{"formula": "Ti3N", "sg": "R-3c", "xc": "PBEsol+U", "calculated band gap [eV]": 0.00}